Compound & Symmetry & Functional & Result \\
\hline
CdPb$_3$Te$_4$ & Pmm2, #25 & v2-sregTM & electron effective mass 0.24 m_e \\
La$_2$RuGaSb & P4/mmm, #123 & r²SCAN+rVV10 & volume 27.8 Å³/atom \\